Calculated properties

Crystal	Space group	Case	Theory	Remark	Result
Cu<sub>2</sub>NiRh	R-3m	(11-20) surface plane, 6.4 Å film	r²SCAN	-	calculated band gap 0.0 eV
Br<sub>4</sub>Cl<sub>2</sub>KMgSb	C2	-	OFR2	doubtful	hole mass (harmonic mean over directions) 2.659 m_e